First-principles data

Zr2TaSe5Te [P1], neutral point defect V_Ta, 36-atom cell, μ_i = μ_i(pure element)
functional: r²SCAN+rVV10
remark: doubtful: it includes the strain energy of another functional's geometry
formation energy: 2.8 eV

Ti10VSb5 [C2], neutral vanadium-on-antimony antisite defect (next to 10 Ti), 32-atom cell, μ_i = μ_i(pure element)
functional: r²SCAN+SOC
remark: doubtful: it includes the strain energy of another functional's geometry
formation energy: 2.3 eV

Ru2Co3NiAl6 [Pmmm], neutral point defect C_i, 24-atom cell, μ_i = μ_i(pure element)
functional: r2SCAN
formation energy: 2.8 eV

Nb7Au [P4/mmm], neutral Au vacancy, 32-atom cell, Au-rich
functional: PBEsol
formation energy: 3.1 eV

TaSnPt2Se8 [Pm], neutral Se vacancy (site 5 of 8), 24-atom cell, from the pure elements
functional: r²SCAN+D3(BJ)
formation energy: 1.8 eV

Zr3CrAl2C2 [P3m1], neutral point defect V_Zr (site 2 of 3), 32-atom cell, μ_i = μ_i(pure element)
functional: PET-OMat-S (machine-learned potential)
formation energy: 4.5 eV

AuCuSi [F-43m], neutral O interstitial, 24-atom cell, from the pure elements
functional: LDA
remark: doubtful: it includes the strain energy of another functional's geometry
formation energy: -2.0 eV

WMo3S2Te6 [Pmm2], neutral point defect S_Te (site 2 of 3), 24-atom cell, μ_i = μ_i(pure element)
functional: LDA
remark: doubtful: it includes the strain energy of another functional's geometry
formation energy: -0.7 eV